First-principles data

With ωB97M-V//r2SCAN+rVV10, we obtain for ZrCp(NMe2)3 adsorbed on bare MgO(100) (coverage 0.71 per nm², intact) (remark: not checked against measurements; a bond of the surface opens) an adsorption energy E_ads (negative = exothermic) of -1.36 eV.
With vdW-DF2, we obtain for the enol form of acetylacetone adsorbed on the clean RuAl(110) surface (coverage 1.00 per nm², intact) (remark: the same calculation in r2SCAN+rVV10 missed its lab check) an adsorption energy E_ads (negative = exothermic) of -0.46 eV.